amorphous In-Ga-Zn-O (In:Ga:Zn = 3:2:1), In atom (neighbours O at 2.05, 2.08, 2.14, 2.22, 2.28 and 2.34 Å; nearest metal Zn at 3.06 Å; 8.39 Å from the defect) at interstitial H (charge 0; as H on metal; nearest metals Ga at 1.8 Å, In at 2.0 Å, Zn at 2.4 Å, In at 2.5 Å and Ga at 2.8 Å)
functional: HSE06 on r2SCAN geometries
remark: a learned potential made the glass; the structure isn't a minimum in HSE06; this form is never the stable one in HSE06
net s spin on the atom (in its PAW sphere): -0.004 electrons
net p spin on the atom (in its PAW sphere): -0.002 electrons
net d spin on the atom (in its PAW sphere): 0.002 electrons